Simulation summary

* clean (110) facet of Mo, reaction C5H14NSi* → CH2* + C4H12NSi* at a full inhibitor layer of (dimethylamino)trimethylsilane (bound by SiMe3(NMe2) → SiC5H14N* + ½ H2; 2.0 per nm²), 1.54 nm² supercell: transition-state theory on optB88-vdW//r²SCAN+rVV10 (remark: r2SCAN+rVV10 missed its lab check on layers' densities and losses; with estimated vibrations) Arrhenius E_a,fwd at 250 °C 0.33 eV, common logarithm of the forward-reaction rate coefficient in s⁻¹ at 250 °C 9.4, log10(r_fwd / s⁻¹) per site at 250 °C, reverse reaction neglected 9.4
* clean (110) facet of W, tricarbonyl(trimethylenemethane)ruthenium adsorbed on a full inhibitor layer of aniline (bound by aniline → C6H6N* + ½ H2; 2.7 per nm²), less one molecule per cell,, 1.48 nm² supercell, gas pressure 10 Pa: transition-state theory on r²SCAN+rVV10 (remark: not checked against measurements; with estimated vibrations) log10 of the equilibrium fractional coverage by the intact molecule at 250 °C, ignoring reactions 0.0
* Ru(0001), with a quarter layer of O in hcp hollows (2×2), reaction [C4H9S]* + HfCl4 → Cl* + [C4H9S]HfCl3* at a full inhibitor layer of butanethiol (bound by BuSH → C4H9S* + ½ H2; 5.7 per nm²), less one molecule per cell,, 1.76 nm² cell, gas at 10 Pa: transition-state theory on optB88-vdW//r²SCAN+rVV10 (remark: not checked against measurements; from a constrained structure, not a true saddle; the reference layer relaxed to a lower form; the top may be a constrained point on the way into the layer; with estimated vibrations) common logarithm of the forward reaction rate coefficient (per second, from the adsorbed state) at 250 °C -7.7
* OH-terminated amorphous HfO2 (6.7 OH nm⁻²), reaction O-H* + HfCpCl3 → O-Hf(C5H5)Cl2* + HCl (HfCpCl3 = trichloro(cyclopentadienyl)hafnium) at a full inhibitor layer of butanethiol (bound by BuSH + OH* → C4H9S* + H2O; 3.3 per nm²), 1.19 nm² supercell, gas pressure 10 Pa: transition-state theory on HSE06-D3(BJ)//r²SCAN+rVV10 (remark: not checked against measurements; from a constrained structure, not a true saddle; one patch of a glass that a learned potential made; with estimated vibrations) k_B T² d ln k/dT for the reaction from the adsorbed state at 250 °C 1.14 eV, common logarithm of the forward reaction rate coefficient (per second, from the adsorbed state) at 250 °C 1.2, log10 of the fraction of impinging molecules that react at 250 °C -3.1
* amorphous Si3N4 with F and NH surface densities of 4.3 and 4.3 nm⁻², respectively, bis(ethylcyclopentadienyl)ruthenium adsorbed, 1.16 nm² supercell: HSE06-D3(BJ)//r²SCAN+rVV10 (remark: not checked against measurements; crowded by its periodic images; one patch of a glass that a learned potential made; the slab has a lower form) molecular adsorption energy (negative if bound) -1.00 eV
* hydroxylated hexagonal La2O3(0001), with 10.0 OH per nm², reaction O-H* + HfCl4 → O-HfCl3* + HCl at a full inhibitor layer of aniline (bound by aniline + OH* → C6H6N* + H2O; 3.3 per nm²), less one molecule per cell,, 1.20 nm² cell, gas at 10 Pa: transition-state theory on optB88-vdW//r²SCAN+rVV10 (remark: not checked against measurements; from a constrained structure, not a true saddle; the slab has a lower form; the surface has many forms, and lower ones may exist; the true top may be higher; with estimated vibrations) lg(r_net / s⁻¹) per site, competing pathways excluded, T = 150 °C 4.2, lg(r_net / s⁻¹) per site, competing pathways excluded, T = 250 °C 4.1, lg(r_net / s⁻¹) per site, competing pathways excluded, T = 350 °C 4.1
* clean (111) facet of Cu, reaction Cu(dmap)2 → C10H23CuN2O2* + H* (by C-H scission; Cu(dmap)2 = bis(1-dimethylamino-2-propoxo)copper), 1.48 nm² supercell, gas pressure 10 Pa: transition-state theory on rev-vdW-DF2//r²SCAN+rVV10 (remark: this method missed its lab check on sticking probabilities; a lower, reacted state exists; assumes that the H is carried off; with estimated vibrations) lg(r_net / s⁻¹) per site, competing pathways excluded, T = 150 °C 1.9, lg(r_net / s⁻¹) per site, competing pathways excluded, T = 250 °C 3.7, lg(r_net / s⁻¹) per site, competing pathways excluded, T = 350 °C 4.1, lg(r_net / s⁻¹) per site, competing pathways excluded, T = 450 °C 4.1
* clean Pt(111) vs. amorphous SiO2 with 4.1 OH/nm², initial uptake of bis(acetylacetonato)dicarbonylruthenium with no inhibitor, precursor pressure of 10 Pa: transition-state theory on r²SCAN+rVV10 (no better than guessing on published processes) (remark: this method missed its lab check on sticking probabilities; first steps on ideal surfaces, not a film's selectivity; one patch of a glass that a learned potential made; the limits are for a further step that takes 1 s or no time; the slab has a lower form; this approach missed its lab check on selectivity; uptake on Pt(111) may be too high; uptake on SiO2 is rough) lower bound on log10 of the ratio of uptake rates, Pt(111) to SiO2, at 150 °C 5.9, upper bound of log_10(r_Pt(111)/r_SiO2), r = uptake rate, at 150 °C 11.0
* a-SiO2 (4.1 Si-CH3/nm²), reaction RuCp2 → Ru(C5H5)* + C5H5* (opening one of the surface's Si-O bonds; RuCp2 = bis(cyclopentadienyl)ruthenium), 1.45 nm² supercell, gas pressure 10 Pa: transition-state theory on r²SCAN+rVV10 (remark: this method missed its lab check on sticking probabilities; may include the release of crowding strain; one patch of a glass that a learned potential made; the saddle may be that of another motion; the slab may have a lower form) k_B T² d ln k/dT for the reaction from the adsorbed state at 250 °C 4.62 eV, log10 of the prefactor of the reaction from the adsorbed state in s⁻¹ at 250 °C 12.5, common logarithm of the forward reaction rate coefficient (per second, from the adsorbed state) at 250 °C -32.0, log10 of the backward rate constant (s⁻¹) at 250 °C 10.1, log10(r_fwd / s⁻¹) per site at 250 °C, reverse reaction neglected -39.9
* OH-terminated amorphous Ta2O5 (4.7 OH nm⁻²), reaction O-H* + MoCl5 → O-MoCl4* + HCl at a full inhibitor layer of trimethoxy(propyl)silane (bound by Si(nPr)(OMe)3 + H* → SiC5H13O2* + CH4O; 1.6 per nm²), 1.27 nm² supercell, gas pressure 10 Pa: transition-state theory on optB88-vdW//r²SCAN+rVV10 (remark: not checked against measurements; one patch of a glass that a learned potential made; the slab has a lower form; with estimated vibrations) k_B T² d ln k/dT for the reaction from the adsorbed state at 400 °C 1.25 eV, common logarithm of the forward reaction rate coefficient (per second, from the adsorbed state) at 400 °C 3.9, log10 of the fraction of impinging molecules that react at 400 °C -4.3
* clean TiN (100) facet, RuO4 adsorbed on a full inhibitor layer of butyltrihydroxysilane (bound by Si(nBu)(OH)3 → SiC4H11O3* + ½ H2; 5.6 per nm²), less one molecule per cell,, 1.78 nm² supercell: rev-vdW-DF2//r²SCAN+rVV10 (remark: not checked against measurements; includes a rearrangement of the surface; its electronic state is in doubt; the adsorbed precursor is ionized, so this holds only at about one per cell) molecular adsorption energy (negative if bound) -1.10 eV
* disordered RuO2/Ru(0001) with 3.8 OH nm⁻², a stand-in for ruthenium's native oxide, reaction HfCp(OMe)3 → Hf(C5H5)(OMe)2* + OMe* (HfCp(OMe)3 = (cyclopentadienyl)trimethoxohafnium), 1.57 nm² supercell, gas pressure 10 Pa: transition-state theory on rev-vdW-DF2//r²SCAN+rVV10 (remark: this method missed its lab check on sticking probabilities; includes a change of the surface's moments; includes a rearrangement of the surface; its electronic state is in doubt; one patch of a glass that a learned potential made; the product can fall back, so it assumes a further step that takes 1 s; the saddle may be that of another motion; with estimated vibrations) lg(r_net / s⁻¹) per site, competing pathways excluded, T = 150 °C -11.9, lg(r_net / s⁻¹) per site, competing pathways excluded, T = 250 °C -10.7, lg(r_net / s⁻¹) per site, competing pathways excluded, T = 350 °C -12.1, lg(r_net / s⁻¹) per site, competing pathways excluded, T = 450 °C -13.2